compound; space group; system; theory; remark; surface energy referenced to the bulk and molecular H₂ [J m-2]
4H-germanium; P6₃/mmc, No. 194; (0001) surface plane, H-terminated 13.2 Å slab; PBEsol; -; 0.294
ordered Si₀.₅Ge₀.₅; Pmm2, No. 25; (010) surface plane, H-terminated 13.9 Å slab; rVV10; doubtful: it includes the strain energy of another functional's geometry; 0.381
cubic diamond (carbon); -; (111) surface plane, H-terminated 18.5 Å slab; LDA; -; -1.064
silicon; Ia-3, No. 206; (110) surface plane, H-terminated 9.4 Å slab; LDA; doubtful: it includes the strain energy of another functional's geometry; -0.069
Si₃GeSn₂; Imm2, No. 44; (100) surface plane, H-terminated 8.3 Å slab; MACE-MPA-0 (machine-learned potential); -; 0.193
3C-silicon carbide; F-43m, No. 216; (110) surface plane, H-terminated 9.3 Å slab; MACE-MPA-0 (machine-learned potential); -; -0.392
ordered Ge₀.₈Si₀.₂; C2/m, No. 12; (100) surface plane, H-terminated 17.1 Å slab; r2SCAN; doubtful: it includes the strain energy of another functional's geometry; 0.452
Sn₂SiGe₃; Imm2, No. 44; (100) surface plane, H-terminated 6.3 Å slab; PBEsol; -; 0.343
GeSi₅; Imm2, No. 44; (010) surface plane, H-terminated 11.7 Å slab; PET-MAD-S 1.6 (machine-learned potential); -; 0.241
gray tin (tin); -; (111) surface plane, H-terminated 15.1 Å slab; r2SCAN+rVV10; doubtful: it includes the strain energy of another functional's geometry; 0.499
ordered Sn₀.₂₅Si₀.₂₅Ge₀.₅; R3m, No. 160; (11-20) surface plane, H-terminated 6.2 Å slab; WC; -; 0.167
SnSi2; I41/amd; (101) surface, 4.0 Å film, hydrogen-capped; PBEsol; -; 0.222